First-principles data

Task: estimate the RPBE on r2SCAN geometries result for potassium interstitial in amorphous Ru70Ta30 (inserted into the largest voids, then relaxed, average over sites) (remark: not checked against measurements; a learned potential made the glass; other atoms move most in some hops).
Answer: saddle-point energy of the lowest-barrier hop relative to bulk K 6.96 eV